Computed values

Ge5Se4Te (C2/m, #12) (pressure: 0.5 GPa) was studied in r²SCAN (remark: doubtful: the gap is so narrow that the bands may be crossed or inverted), where its calculated min. direct gap equals 0.144 eV.